r2SCAN+D3(BJ)-ATM+SOC gives Zn substituting for Al (site 2 of 4) in Al7P2As5 [I-4m2] (1 in 14) (remark: doubtful: it includes the strain energy of another functional's geometry) a ΔE_sub of 1.6 eV.
DFT (PBEsol) predicts that the CaAlSiH (11-20) surface [P3m1] (4.1 Å film) has an ionization potential of 3.9 eV.